When Nb1 Ru2 Ti1 [Cmcm, no. 63] is calculated with PBEsol, the shear modulus (Hill average) is 67.01 GPa, the Young's modulus (Hill average) is 184.2 GPa, the Poisson's ratio (Hill average) is 0.374, the longitudinal speed of sound in a polycrystal is 5.894 km/s, the transverse speed of sound in a polycrystal is 2.641 km/s and the elastic Debye temperature is 361.1 K.
When Bi2 Br1 Cl1 Mg2 S4 [Cm, no. 8] is calculated with MACE-MPA-0 (machine-learned potential), the shear modulus (Hill average) is 21.25 GPa, the Young's modulus (Hill average) is 53.17 GPa, the Poisson's ratio (Hill average) is 0.251, the longitudinal speed of sound in a polycrystal is 3.602 km/s, the transverse speed of sound in a polycrystal is 2.077 km/s and the elastic Debye temperature is 238.2 K.
When MgCdZn3S5 [R3m] is calculated with PET-OMat-S+D3(BJ) (machine-learned potential), the shear modulus (Hill average) is 24.45 GPa, the Young's modulus (Hill average) is 65.53 GPa, the elastic constant C11 is 107.2 GPa, the elastic constant C12 is 48.84 GPa, the elastic constant C13 is 44.39 GPa and the elastic constant C33 is 125.0 GPa.
We ran SevenNet-0 (machine-learned potential) on F2 H1 Li3 [Immm, no. 71] and found that its shear modulus (Hill average) is 33.24 GPa, its Young's modulus (Hill average) is 76.07 GPa, its Poisson's ratio (Hill average) is 0.144, its longitudinal speed of sound in a polycrystal is 6.335 km/s, its transverse speed of sound in a polycrystal is 4.084 km/s and its elastic Debye temperature is 659.0 K.
When Au1 Bi1 O6 Sr2 [C2/m, no. 12] is calculated with MACE-MPA-0+D3(BJ) (machine-learned potential), the shear modulus (Hill average) is 29.16 GPa, the Young's modulus (Hill average) is 78.36 GPa, the Poisson's ratio (Hill average) is 0.344, the longitudinal speed of sound in a polycrystal is 4.078 km/s, the transverse speed of sound in a polycrystal is 1.991 km/s and the elastic Debye temperature is 268.3 K.
When Ca1 Ni2 O7 Sn2 [I4/mmm, no. 139] is calculated with rigid-ion Morse (force field) (remark: not the ground state), the shear modulus (Hill average) is 79.59 GPa, the Young's modulus (Hill average) is 204.6 GPa, the elastic constant C11 is 303.5 GPa, the elastic constant C12 is 151.5 GPa, the elastic constant C13 is 87.56 GPa and the elastic constant C33 is 213.4 GPa.
We ran MACE-MPA-0 (machine-learned potential) on Cu1 Pd1 Zr2 [P4/mmm, no. 123] and found that its shear modulus (Hill average) is 24.67 GPa, its Young's modulus (Hill average) is 69.03 GPa, its elastic constant C11 is 129.0 GPa, its elastic constant C12 is 104.2 GPa, its elastic constant C13 is 107.5 GPa and its elastic constant C33 is 127.6 GPa.
We ran PET-OMat-S (machine-learned potential) on Al1 Au5 Cd1 [P4/mmm, no. 123] and found that its shear modulus (Hill average) is 23.10 GPa, its Young's modulus (Hill average) is 64.65 GPa, its elastic constant C11 is 134.2 GPa, its elastic constant C12 is 82.89 GPa, its elastic constant C13 is 97.37 GPa and its elastic constant C33 is 146.4 GPa.
We ran SevenNet-0 (machine-learned potential) on lead pyroantimonate [C2/m, no. 12] and found that its shear modulus (Hill average) is 9.87 GPa, its Young's modulus (Hill average) is 28.27 GPa, its Poisson's ratio (Hill average) is 0.432, its longitudinal speed of sound in a polycrystal is 3.669 km/s, its transverse speed of sound in a polycrystal is 1.273 km/s and its elastic Debye temperature is 161.3 K.
When Na3 Nb1 O9 Ta2 [Cmmm, no. 65] is calculated with PBEsol, the shear modulus (Hill average) is 113.3 GPa, the Young's modulus (Hill average) is 286.4 GPa, the Poisson's ratio (Hill average) is 0.264, the longitudinal speed of sound in a polycrystal is 7.659 km/s and the transverse speed of sound in a polycrystal is 4.339 km/s.
When rock-salt lanthanum monoarsenide [Fm-3m, no. 225] is calculated with PET-OMAD-S (machine-learned potential), the shear modulus (Hill average) is 17.24 GPa, the Young's modulus (Hill average) is 48.19 GPa, the elastic constant C11 is 160.6 GPa, the elastic constant C12 is 37.47 GPa, the elastic constant C44 is 4.50 GPa and the highest zone-centre vibration of the computed cell is 122.5 cm⁻¹.
When As2 Ba1 Hf1 O8 [C2/m, no. 12] is calculated with SevenNet-0+D3(BJ) (machine-learned potential), the shear modulus (Hill average) is 30.03 GPa, the Young's modulus (Hill average) is 74.31 GPa, the Poisson's ratio (Hill average) is 0.237, the longitudinal speed of sound in a polycrystal is 4.119 km/s, the transverse speed of sound in a polycrystal is 2.417 km/s and the elastic Debye temperature is 316.7 K.